formula & system & method & remark & result \\
\hline
amorphous 5:1:3 indium-gallium-zinc oxide & In atom (bonded to 5 O; to 6 O without the defect; 2.62 Å from the defect) at an O vacancy (charge 0; the missing O was bonded to 2 In and 2 Zn; nearest metals In at 1.4 Å, Zn at 1.8 Å, Zn at 2.6 Å, In at 2.6 Å and Zn at 3.1 Å) & DFT-r2SCAN & not checked against measurements; a learned potential made the glass; with the core hole its sign may differ & In 1s binding energy shift without final-state effects, relative to the In average in the defect-free film 0.22 eV; In 1s binding energy shift in the initial-state approximation, relative to the same atom without the defect 0.11 eV \\
interstitial O at the asymmetric 35.4° grain boundary (1 -4 1)/(-11 -4 5) (Σ27) in fcc Cu & site ranked 3 of 91 from the most stable by a learned potential, 1.23 solute atoms per nm² & DFT-r2SCAN & not checked against measurements & E_seg relative to the most stable site in bulk Cu (negative if bound) -1.44 eV \\
SiH₂(OH)–OSiH₃ + HF reaction in water (Si–O cleavage, cluster model of hydrogen silsesquioxane) & 3 further explicit waters, etchant at 1 mol/L, associative path & PBE0-D3(BJ)/SMD//B3LYP-D4 & this method missed its lab check & ΔG‡ at 25 °C (maximum rise in G from the reactants or any prior minimum) 44.1 kJ/mol; log10 of the Eyring rate constant per bond (s⁻¹) at 25 °C and 1 M etchant 5.1 \\
the aqueous cleavage of the Sn-O bond of Sn(OH)3-OSn(OH)3 (a cluster model of SnO2) by acid hydrolysis with H3O⁺ & 1 further explicit water, etchant at 1 mol/L, hydrolysis & PBE0-D3(BJ)/SMD//B3LYP-D4 & this method missed its lab check; includes the metal's uptake of water; the metal may hold too few waters; with so few waters the separated reactants lie too high, so the etchant seems too reactive; forms with a further bridge, which can be much lower, were left out & free energy of the pre-reaction complex with respect to the isolated reactants at 25 °C -40.3 kJ/mol; free energy change from the separate reactants to the Sn-O bond-breaking transition state at 25 °C -8.1 kJ/mol; product-complex free energy at 25 °C, referenced to the free reactants -13.1 kJ/mol \\
the gas-phase dissociative ionization e⁻ + CaCl2 → CaCl⁺ + Cl + 2 e⁻ & - & CCSD(T)//ωB97X-D3(BJ) & not checked against measurements & 0 K thermochemical threshold energy 10.98 eV \\
B substituting for Si at the coincidence interface of Si-terminated CoSi2(111) with Ta-terminated WC-type TaN(0001) & substituting on the most compressed Si site, one solute atom per 0.86 nm², matched at 7:12 surface cells, rotated by 10.9°, TaN strained by -2.2% and -2.2% & DFT-r2SCAN & not checked against measurements; an idealized interface, with no sites tried inside the TaN & energy change on moving the solute from a substitutional site in bulk CoSi₂ to the segregation site -1.40 eV \\
Si₃₆N₂₂C₂₈H₅₄ model of a-SiCN:H at 39 at% H & reaction Si-N + CH3OH → Si-OCH3 + H-N of one molecule with one Si-N bond, at one 1.76 Å bond picked as typical, with the attacked Si bonded to 4 N, and the leaving N to 1 H and 2 Si at angles of 112° and 113° to the bond & PBE0-D3(BJ) on r²SCAN+rVV10 geometries & the same calculation in r2SCAN+rVV10 missed its lab check on reaction energies; the glass is a bond-switching model; other bonds change too & net reaction energy E_rxn (reference: molecule in vacuum and empty glass matrix, negative values favorable) 1.01 eV \\
hydroxylated alpha-phase Al₂O₃ (0001) with 15.3 × 10¹⁴ bridging OH groups per cm² & surface Al atom (bonded to 5 O; 1.3 Å below the adsorbate-free surface's top heavy atom) beside the adsorbed product of the step OH* + CF3COOH → O2CCF3* + H2O, coverage 0.73 per nm² & r²SCAN+rVV10 & the product may have lower forms & shortest Al–O bond length 1.83 Å; largest bonded Al–O distance 1.89 Å \\
gaseous thiophene & C atom (bonded to H and 2 C; one of 2 alike), isolated molecule & RPBE ΔSCF on r²SCAN+rVV10 geometries & - & C 1s core-electron binding energy (CEBE) relative to vacuum after calibration to a single measured line 290.35 eV; C 1s core-level shift with respect to C bound to 4 H atoms in gaseous CH₄ -0.49 eV \\
the reaction CO2* → CO* + O* on Ir(211) & - & RPBE//rev-vdW-DF2 & not checked against measurements & ΔE of reaction with adsorbates at infinite separation -1.30 eV \\
bare, unpassivated (110) InP & C atom (in CH3; bonded to 3 H, and to In of the surface) of reacted GaMe3 (split into C2H6Ga (on P) and CH3 (on In)), coverage 0.68 per nm² & PBEsol ΔSCF on r²SCAN+rVV10 geometries & its lab check passed, but had no case like this; other products may be lower & C 1s BE (vs. E_vac of the adsorbate-free surface, one-point calibration to experiment) 288.00 eV \\
gas-phase DEA reaction RuFCl + e⁻ → RuCl + F⁻ & - & PBE0-D3(BJ)//ωB97X-D3(BJ) & not checked against measurements & 0 K thermochemical threshold energy 1.59 eV \\